Measurements on unstrained ZrO2 (P42/nmc) find a thermal conductivity of 2.3 W/(m K) (TZP ceramic). Measurements on unstrained ZrO2 (tetragonal, P42/nmc) find a thermal conductivity of 2.5 W/(m K) (ceramic, 293 K, Y2O3-stabilised (Y-TZP)).
Q: What does PBEsol give for ZrO2 (P42/nmc) (+1% [001] uniaxial strain)?
A: The lowest q = 0 optical phonon frequency ν_opt (minus sign if imaginary) is 105.5 cm^-1, the average lattice thermal conductivity at room temperature is 5.115 W/mK, the lattice thermal conductivity κ⊥ (normal to c) at room temperature is 5.719 W/mK, the c-axis lattice thermal conductivity at room temperature is 3.906 W/mK and the mean κ_lat of the monoisotopic crystal at room temperature is 5.132 W/mK.

Q: What does r2SCAN give for TiIrRuGe (I-4m2) (fixed TiIrCoGe cell)?
A: The lowest q = 0 optical phonon frequency ν_opt (minus sign if imaginary) is 117.5 cm^-1.

Q: What does PBEsol give for Mn3Pb (Cmcm)?
A: The lowest q = 0 optical phonon frequency ν_opt (minus sign if imaginary) is 19.89 cm^-1.

Q: What does HSEsol give for Heusler FeCo2Ge (Fm-3m)?
A: The lowest q = 0 optical phonon frequency ν_opt (minus sign if imaginary) is 217.9 cm^-1.

Task: estimate the r2SCAN result for Cs2KLa3Te6 (C2/m).
Answer: lowest q = 0 optical phonon frequency ν_opt (minus sign if imaginary) 48.43 cm^-1, average electronic part of the relative permittivity 5.447 and isotropically averaged refractive index n(λ → ∞) 2.334

Task: estimate the PBEsol result for TiGeO4 (Cmmm).
Answer: lowest q = 0 optical phonon frequency ν_opt (minus sign if imaginary) 103.8 cm^-1

Task: estimate the PET-OMat-S (machine-learned potential) result for Hf2CSn MAX phase (under +6.75% shear between [1-100] and [0001]).
Answer: lowest q = 0 optical phonon frequency ν_opt (minus sign if imaginary) 43.04 cm^-1

Task: estimate the PBEsol result for In4GeSb2S (I-42m).
Answer: lowest q = 0 optical phonon frequency ν_opt (minus sign if imaginary) 39.31 cm^-1

Task: estimate the r2SCAN result for SrMgPt2Al (I-4m2) (on the lattice of CaMgPt2Al).
Answer: lowest q = 0 optical phonon frequency ν_opt (minus sign if imaginary) 100.9 cm^-1

Q: What does PBEsol give for BaYNO (P4/mmm)?
A: The lowest q = 0 optical phonon frequency ν_opt (minus sign if imaginary) is -331.4 cm^-1.

Task: estimate the PBEsol result for MoNbAl2 (P4/mmm).
Answer: lowest q = 0 optical phonon frequency ν_opt (minus sign if imaginary) 208.0 cm^-1

Q: What does r2SCAN give for CdHgZn3Se5 (Imm2)?
A: The lowest q = 0 optical phonon frequency ν_opt (minus sign if imaginary) is 24.00 cm^-1, the average lattice thermal conductivity at room temperature is 2.122 W/mK and the mean κ_lat of the monoisotopic crystal at room temperature is 2.161 W/mK.